First-principles data

HSE06 ΔSCF on r2SCAN geometries run on monoclinic hafnia [P2₁/c], point defect Hfᵢ, charge +4, atom: O with 4 Hf at 1.97 to 2.26 Å, 2.0 Å from the defect (remark: such values missed their lab check) finished: O 1s binding energy shift with respect to the corresponding site in the pristine bulk = 1.94 eV, O 1s core-level binding energy shift relative to the average over O sites in the perfect crystal = 1.68 eV
CCSD(T)//ωB97X-D3(BJ) run on reaction ICN(g) → CN(g) + I(g), parent molecule: cyanogen iodide (remark: not checked against measurements) finished: bond dissociation energy at 0 K = 3.25 eV
HSE06 run on Si(001)–SiO₂ interface model 2, Si atom (bonded to 4 O at 1.61 to 1.63 Å; 4.9 Å into the amorphous SiO2 from the interface) in a stack (remark: one small model of the interface) finished: IAO partial charge on Si in the ground state = 1.86 e
rev-vdW-DF2 run on (100) face of bare copper, ordered monolayer of the phosphonic acid C4H11O3P (R-PO(OH)2 → RPO3* + H2, R = butyl), surface density 3.94 molecules per nm², 1 in each cell (remark: this kind of calculation missed its lab check; such tilts were far too large) finished: chain tilt angle from the surface normal = 49 °